First-principles data

* Sr6GaGe (Amm2): isotropic Eliashberg theory in PBEsol superconducting transition temperature from isotropic Eliashberg theory 0.0 K
* cubic Ca3Pd4In4 (I-43m, cubic): isotropic Eliashberg theory in PBEsol superconducting transition temperature from isotropic Eliashberg theory 0.0 K
* tetragonal InPb2Sn2 (I4/mmm, tetragonal): isotropic Eliashberg theory in PBEsol superconducting transition temperature from isotropic Eliashberg theory 6.2 K
* half-Heusler CuCdSb: isotropic Eliashberg theory in r²SCAN superconducting transition temperature from isotropic Eliashberg theory 0.0 K